{"formula": "ZrPt₃Si₂", "sg": "P6/mmm", "xc": "HSE06", "density of electronic states g(E) within roughly 0.2 eV on either side of the Fermi level [states/eV per atom]": 0.576, "Hill-averaged shear modulus GH [GPa]": 40.01, "Hill-averaged Young's modulus [GPa]": 112.9, "elastic tensor component C11 [GPa]": 243.6, "elastic tensor component C12 [GPa]": 181.1, "elastic tensor component C13 [GPa]": 173.6}